Calculated properties

## Ge at the bcc Mo Σ17 (530)[001] symmetric tilt grain boundary, one solute per 0.87 nm² of boundary area
RPBE results
remark: the same calculation in r2SCAN missed its lab check
segregation energy at the preferred site with respect to the substitutional position in bulk Mo (negative = exothermic): -0.58 eV